{"formula": "OsCs3N3", "sg": "P6_3/m", "xc": "r2SCAN+rVV10 shifted to the HSE06 gap", "refractive index at long wavelengths": 1.94, "electronic permittivity": 3.75, "refractive index at 589 nm": 2.00, "birefringence at long wavelengths": 0.193, "birefringence at 589 nm": 0.213, "Abbe number": 19}